Simulation summary

| Compound | Space group | System | Method | Remark | Result |
|---|---|---|---|---|---|
| dissociation of adsorbed SiH3Cl into SiH3* and Cl* on Si-terminated NiSi2(111) bearing 5.2 CH2CHCH2 per nm² | - | cell cross-section 1.15 nm^2 | RPBE//rev-vdW-DF2 | the layer has a lower arrangement that the search missed; the surface itself rearranges; the layer rearranges into a higher form than its reference, and a lower one may exist; the search may have missed a lower arrangement of the layer; only an estimate, as no saddle converged | transition-state level on the energy profile, with the gas-phase reactant as zero 3.24 eV; coverage-induced shift of the transition-state energy from its clean-surface value, both relative to the gas phase 2.34 eV |
| clean (110) surface of In0.5Ga0.5As | - | recoil ejection of Ga from the surface, velocity given to the Ga atom at 25° from the outward normal, random unshadowed azimuth, Ga-As bonds to the surface: 3, 0.84 Å beneath the highest atom, 1.46 nm² cell, T = 0 K | RPBE on r2SCAN geometries | not checked against measurements | E_removal (neutral Ga to infinite separation, unrelaxed) 4.95 eV |
| an O vacancy with added S near the interface of amorphous La2O3 on amorphous SiO2 | - | 1.8 Å into the amorphous La2O3 from interface 1 | DFT (r2SCAN) | one site in one model; one charge is only metastable; the glass itself may hold the carrier; the defect moves or rebonds away from this site; includes a wider rearrangement of the stack; its depth differs with its charge; a broken-symmetry spin state; the same calculation in HSE06 missed its lab check | defect level (0/-2) above EV of a-La2O3 4.03 eV |
| interstitial O near the interface of amorphous HfO2 on amorphous SiO2 | - | 5.3 Å into the amorphous HfO2 from interface 1, bonded to 2 O at charge +2, bonded to 3 Hf at charge -2 | hybrid DFT (HSE06) | one site in one model | net magnetic moment (spin only) in charge state +2 0.00 μ_B; shortest bond distance from the O atom, to a neighboring O, charge state +2 1.388 Å; IAO charge of the O atom, charge state +2 0.00 e |
| aqueous peracetic acid–HF oxidation of the Si–H bond of Si(GeH3)3–H as a molecular model of SiGe | - | +3 explicit H2O, [preassociated etchant] = 1 M, one-step oxidation | r2SCAN-D4/SMD//B3LYP-D4 | this method missed its lab check; the change with temperature is unreliable; another saddle is lower in this method | log10 of the pseudo-first-order Eyring rate constant per bond in s⁻¹ at 80 °C and 1 mol/L preassociated etchant -1.6 |
| COOH adsorbed on Ru(10-15) precovered with 8.9 CO per nm² | - | 1.35 nm² cell | rev-vdW-DF2 | this method missed its lab check on clean surfaces; the layer rearranges into a higher form than its reference, and a lower one may exist; the search may have missed a lower arrangement of the layer | E_f [H2O(g)/CH4(g)/H2(g) reference] 1.35 eV; coverage-induced change in adsorption energy from the clean surface (positive if weaker) 0.59 eV |
| MgZnSe2 | P-4m2 | lithium at an interstitial site, chemically ordered alloy | HSE06 + a hydrogenic model with r2SCAN's band mass | a lower state may be missing; the host's gap may be too narrow; this method missed its lab check | (+/0) donor level above the valence band 2.90 eV; (+/0) donor level below the conduction band 0.04 eV |
| wurtzite GaN | P63mc | Be on Ga's site next to interstitial F, charge -1, spin 1/2, about Cs symmetry, nucleus: N with 3 Ga at 1.87 to 1.92 Å and 1 F at 2.05 Å, with the most spin | r2SCAN on HSE06 geometries | in a test radical the isotropic part was over 25% off the all-electron value | a_iso(¹⁴N) 57.5 MHz; ¹⁴N anisotropic hyperfine constant b (A∥ = a + 2b) 38.5 MHz |
| gaseous GeH3(hmds) | - | name: (bis(trimethylsilyl)amino)germane | B2GP-PLYP-D3(BJ)//ωB97X-D3(BJ) | not checked against measurements; the ion is at best metastable | electron affinity (adiabatic) -0.58 eV; vertical detachment energy of the anion 1.61 eV |
| 0.25 ML O(fcc)/Ir(111)-(2×2) | - | O atom (bonded to C; O-C 1.14 Å; one of 4 alike) of intact adsorbed dicobalt hexacarbonyl tert-butylacetylene, surface coverage 0.98 nm⁻² | RPBE ΔSCF on r2SCAN+rVV10 geometries | not checked against measurements; at best metastable, as a reacted form is lower; a charge-transfer final state, so the main line may lie higher | ΔEB(O 1s) + Φ(adsorbate-free surface), relative to gaseous Co2(CO)6(HC≡CtBu), O bonded to C -1.03 eV |
| monoclinic ZrO2 | P2_1/c | defect pair of substitutional chlorine on the oxygen site and an oxygen-site vacancy, charge 0, spin 1/2, on the O site with 3 Zr at a mean 2.09 Å and the O site with 3 Zr at a mean 2.09 Å, about C1 symmetry, nucleus: Zr with 7 O at 2.07 to 2.27 Å, 3.09 Å from the atom with the most spin | hybrid DFT (HSE06) | hardly checked against measurements for such a metal; the orbital term is left out, and may be large; the isotropic part lacks core polarization | axial hyperfine parameter b of ⁹¹Zr (defined by A∥ = a + 2b) -7.17 MHz |
| β-Si3N4(0001) with 6.0 NH2/nm² and 6.0 NH/nm² | - | band of the C-H stretch of CH2 bonded to two C (the higher in wavenumber of 2 such; one mode per cell) at the reacting site after the step Ru(chd)(CO)3 → Ru(chd)(CO)2* + CO (chd = 1,3-cyclohexadiene), supercell cross-section 1.5 nm² | DFT (PBEsol) | not checked against measurements; the product may have lower forms | IIR per cell (E ⊥ surface) 12 km/mol |
| bare cubic TaN(100), distorted | - | surface Ta atom (bonded to 5 N, and to Si of the adsorbate; 0.6 Å below the adsorbate-free surface's top heavy atom) beside intact adsorbed SiCl4, coverage 0.65 per nm² | PBEsol ΔSCF on r2SCAN+rVV10 geometries | its lab check passed, but had no case like this; the thin slab distorts; the surface is metastable, as it has a lower form; partly dissociated, with a bond stretched by over 18%; the slab is probably too thin, so it may be 0.4 eV off; its calibration, in a metal, may not carry over; at best metastable, as a reacted form is lower | Ta 4f7/2 binding energy (referenced to the Fermi level, calibrated to one measured line) 23.69 eV |
| gaseous PdI2 | - | name: palladium diiodide | G0W0@ωB97X-D3(BJ)//ωB97X-D3(BJ) | not checked against measurements | EB of occupied level 1 (numbered from the HOMO, degenerate levels grouped) 8.9 eV; EB of occupied level 2 (numbered from the HOMO, degenerate levels grouped) 9.1 eV; EB of occupied level 3 (numbered from the HOMO, degenerate levels grouped) 9.5 eV; EB of occupied level 4 (numbered from the HOMO, degenerate levels grouped) 9.8 eV; EB of occupied level 5 (numbered from the HOMO, degenerate levels grouped) 11.0 eV; EB of occupied level 6 (numbered from the HOMO, degenerate levels grouped) 11.4 eV |
| N replacing O near the interface of an amorphous SiO2 layer on amorphous InGaZnO4 | - | mixed Ga/In/Zn coordination (1/1/2), 3.0 Å inside a-InGaZnO4 from interface 1 | HISS | one site in one model; a metastable level in HSE06; includes a wider rearrangement of the stack; not converged with the cell's size; its depth differs with its charge; the same calculation in HSE06 missed its lab check | defect level (+2/+1) above EV of a-InGaZnO4 1.63 eV |
| amorphous phase of In-Ga-Zn-O with 1:4:1 cation stoichiometry | - | Zn atom (bonded to 4 O; to 5 O without the defect; 2.62 Å from the defect) at interstitial H (charge -1; as H on metal; nearest metals In at 1.9 Å, Ga at 1.9 Å, Zn at 2.6 Å, Ga at 2.8 Å and Zn at 3.1 Å) | DFT (r2SCAN) | not checked against measurements; a learned potential made the glass; usually not the lowest form at this charge; includes a lasting rearrangement of the glass; without the cell's charged background, about 0.2 eV higher per unit of positive charge; with the core hole its sign may differ | ΔEB(Zn 1s, initial state) with respect to the pristine-film Zn average 0.24 eV; initial-state Zn 1s core-level shift (CLS) from the same atom's binding energy in the pristine structure -0.04 eV |
| m-HfO2 | - | defect pair of substitutional niobium on the hafnium site and substitutional scandium on the hafnium site, lowest formation energy configuration for each q | DD-r2SCAN | not checked against measurements | charge-state -1 relaxation volume, Fermi level pinned to the valence band edge 0.4 Å^3; relaxation volume for q = -1, EF at the CBM -0.8 Å^3 |
| SiH4* on Si-terminated RhSi(011) (MnP prototype, b < a < c) at a preadsorbed Si coverage of 15.2 nm⁻² | - | cell cross-section 1.58 nm^2 | RPBE//rev-vdW-DF2 | the same calculation in rev-vdW-DF2 missed its lab check on clean surfaces | E_ads (negative if bound) 0.16 eV |
| gas-phase ion-pair formation e⁻ + ScH(NMe2)2 → Sc(NMe2)2⁺ + H⁻ + e⁻ | - | - | B2GP-PLYP-D3(BJ)//ωB97X-D3(BJ) | not checked against measurements | thermochemical threshold at 0 K 7.92 eV |
| reactant complex of the gas-phase ligand exchange Co(tmeda)Cl2 + SiH3N(CH3)2 → Co(N(CH3)2)(tmeda)Cl + SiH3Cl | - | quartet; tmeda: tetramethylethylenediamine | ωB97X-D3(BJ) | - | Si-Cl internuclear distance for the bond formed in going from reactants to products 3.03 Å; Mayer bond order (MBO) of the Si–Cl bond created during the reaction 0.14 |
| reactant-side complex (gas-phase protolysis, Ti(CH3)Cl3 + N2H4 → Ti(NH2NH)Cl3 + CH4) | - | singlet state | ωB97X-D3(BJ) | - | S − ΣS(free reactants) at 298 K, 1 bar -158.7 J/(mol K); sum of Hirshfeld charges on the atoms of the first reactant -0.23 e |
| A-type La2O3 | - | substitutional iron on the lanthanum site, M_tot = 6 μ_B at q = +3, M_tot = 7 μ_B at q = +2, metastable state at q = +3 | HISS | the same atoms are lower as another defect; may be a broken-symmetry spin state; the host also self-traps holes; such values missed their lab check | Franck-Condon photoionization energy for hole release from charge +3 2.20 eV |
| dissociation of adsorbed Al(CH3)3 into adsorbed Al(CH3)2 and CH3 on Al-terminated RuAl(100) with 14.9 preadsorbed F atoms per nm² | - | cell cross-section 1.07 nm^2 | harmonic transition-state theory on optB88-vdW//rev-vdW-DF2 | the same calculation in rev-vdW-DF2 missed its lab check on clean surfaces' barriers; the surface itself rearranges | log10(kf/s⁻¹) at 200 °C 5.6; log10(kf/s⁻¹) at 300 °C 6.6; log10(kf/s⁻¹) at 400 °C 7.2; log10 of the reverse reaction rate per site in s⁻¹ at unit coverages and 300 °C 2.8 |
| Ta | Im-3m | randomly placed Zr atoms on Ta sites, 12.0 per 100 lattice sites, atoms at rest, averaged over directions | PBEsol + Kubo-Greenwood | spin-orbit coupling, which is left out, would probably raise it | ρ0 10.5 μΩ·cm; concentration-normalised residual resistivity of the defects 0.88 μΩ cm per % of sites |